Simulation summary

CaBGeO (P4/nmm) / DFT-PBEsol / ρ 4.169 g/cm^3 / mean NN distance 1.840 Å / a 3.959 Å / c-axis lattice parameter 7.089 Å / mean distance between the O site and its first-shell neighbors 1.442 Å